First-principles data

revTPSS run on AlMoN2 [P-3m1], on the lattice of VMoN2 finished: density of states within about 0.2 eV of the Fermi level = 0.280 states/eV per atom, mean Fermi velocity = 5.942 10⁵ m/s